Hf2MnPt9 [P4/mmm], spins ferromagnetic by PBEsol -> heat of formation -0.84 eV per atom
Mg₆GeO₈ [Fm3̄m] by HSE06 -> effective mass of electrons 0.36 m0
AgTlO₂ [R3̄m], (112̄0) in-plane biaxial strain of +3.6%, no out-of-plane cell relaxation by PBEsol -> calculated Eg 0.00 eV
Co₃Ga₂Al [I4/mmm] by EV93 -> density of electronic states g(E) within roughly 0.4 eV on either side of the Fermi level 0.572 states/eV per atom
Sr₂PtHg [R3m] by HSE06 (remark: doubtful) -> mean Fermi velocity ⟨vF⟩ 5.686 10⁵ m/s
HfCoNiSi₂ [Cccm] by LDA -> density of electronic states g(E) within roughly 0.2 eV on either side of the Fermi level 0.586 states/eV per atom
AuLi₂ [Immm] by r2SCAN -> mean atomic volume 15.0 Å³ per atom
CsAlS2 [C2/c], -2.25% uniaxial strain along [010] by PBEsol -> mean atomic volume 29.7 Å³ per atom
scheelite-type LuVO₄ [I4₁/a], +1.5% [001]/[100] shear strain by r2SCAN -> effective mass of electrons 2.25 m0
C₆H₂B₂Cl₂O₄ [P1̄], 2 GPa by r2SCAN+D4 -> effective mass of electrons 1.56 m0
Al₃SbAs₂ [P3̄m1] by r2SCAN -> bulk modulus B 79 GPa
Co4Ag3 [R-3m] by r2SCAN -> density of electronic states g(E) within roughly 0.2 eV on either side of the Fermi level 0.589 states/eV per atom, spin polarization ratio near the Fermi energy -57.47 %, largest local magnetic moment (spin contribution) 1.994 Bohr magnetons
Pb₃P₂Se₆ [P3̄], ε_[11̄00] = +2%, uniaxial by HSE06 -> calculated minimum vertical band gap 1.854 eV, ΔE vs. the undeformed cell 0.846 meV/atom, uniaxial stress σ (positive in tension) 0.467 GPa
Sn₃Br₄I₂ [P3̄m1], -1% (0001) biaxial strain by r2SCAN -> calculated Eg 2.12 eV
YPt₂Ge₂ [P4/nmm], 3 GPa by CHGNet 0.3.0 (machine-learned potential) -> lowest optical phonon frequency at Γ (imaginary shown as negative) 11.48 1/cm
AuIn3As2Se2 [P-4m2] by PBEsol+D3(BJ) (remark: doubtful: it includes the strain energy of another functional's geometry) -> heat of formation -0.14 eV per atom
C₁₈H₈N₄O₂ [P2₁/c] by DSH -> calculated Eg 3.34 eV
Cd2Mn2SSe3 [P1], +2.4% uniaxial strain along [001], other dimensions held by PBEsol -> hole conductivity effective mass (directional harmonic mean) 0.652 m0, largest local magnetic moment (spin contribution) 4.166 Bohr magnetons, ΔE vs. the undeformed cell 3.124 meV/atom, uniaxial stress σ (positive in tension) 1.737 GPa
CuMoO₄ [Cmcm] by r2SCAN (remark: doubtful) -> hole conductivity effective mass (directional harmonic mean) 5.387 m0
chalcopyrite AgAlS₂, +1.5% [110]/[001] shear strain by r2SCAN -> ΔE vs. the undeformed cell 0.361 meV/atom, tangential stress 0.358 GPa
Gd₂Rh₃Al [R3̄m], 7.5 GPa by PBEsol -> volumetric strain -4.701 %
Cs4MgCdSi2 [C2/m] by PBEsol -> bulk modulus B 14 GPa
Pt₂CoRu₅Al₈ [I4/mmm], (100) in-plane biaxial strain of +2%, no out-of-plane cell relaxation by vdW-DF2 -> density of electronic states g(E) within roughly 0.4 eV on either side of the Fermi level 0.504 states/eV per atom
Ca₂AuO₂I [R3̄m], -0.75% (101̄0) biaxial strain by r2SCAN -> calculated Eg 2.49 eV
In2HfBr2I4 [C2/m], +3% biaxial strain in the (100) plane by r2SCAN (remark: doubtful) -> hole conductivity effective mass (directional harmonic mean) 0.962 m0
CF₃I [Cmce], 1 GPa by LDA -> calculated Eg 3.17 eV
ZnGeP₂ [Pmn2₁] by PBEsol -> optical reflectance for 589 nm light 42.52 %, n(589 nm) 4.405, extinction coefficient k at 589 nm 1.201, n(193 nm) 1.357, extinction coefficient k at 193 nm 2.641; vs experimental value: ZnGeP2 (chalcopyrite, I-42d): refractive index = 3.09
SiPd2 [I4/mmm] by PBEsol (remark: doubtful) -> mean Fermi velocity ⟨vF⟩ 7.907 10⁵ m/s
FeCo2Ni2 [R3m], -0.75% biaxial strain in the (0001) plane by r2SCAN -> magnetic moment 1.54 μB per atom
Cu₂In₂Te₃S [C2], ε_[001] = +0.8%, uniaxial by PBEsol -> ΔE vs. the undeformed cell 0.189 meV/atom, uniaxial stress σ (positive in tension) 0.306 GPa
hexagonal CdSe by HSE06 -> calculated minimum vertical band gap 1.530 eV, hole conductivity effective mass (directional harmonic mean) 0.279 m0; vs experimental value: band gap = 1.7 eV (hexagonal), hole mass = 0.6 m_e (density-of-states)
B2 AgSc by PBEsol -> density 6.566 g cm⁻³, mean nearest-neighbour (NN) spacing 2.928 Å, lattice constant a 3.381 Å, ⟨d⟩ from the Sc site to its 8 NNs 2.928 Å; vs experimental value: a = 3.412 Å (CsCl type, 298 K)